First-principles data

1. Mo₇WCr in Fmm2, orthorhombic: HISS density of states within about 0.4 eV of the Fermi level 0.406 states/eV per atom
2. Ti₂VFe in P4/mmm, tetragonal, Ta-for-vanadium substitution, 1-in-8 replacement: OFR2 density of states within about 0.4 eV of the Fermi level 0.997 states/eV per atom
3. Sc₃PTe in P2₁/m, monoclinic: vdW-DF density of states within about 0.4 eV of the Fermi level 0.830 states/eV per atom
4. HfZr3Sb2P2 in P3m1, Se substituting for P (next to 3 Hf and 3 Zr), 1 in 8: PBEsol density of states within about 0.4 eV of the Fermi level 0.275 states/eV per atom